r2SCAN predicts that Sr2La3ScSn2O12 in R3 has a volume per atom of 14.7 Å³ per atom.

SevenNet-0 (machine-learned potential) predicts that CaMg2InO in P4/mmm has a volume per atom of 19.5 Å³ per atom.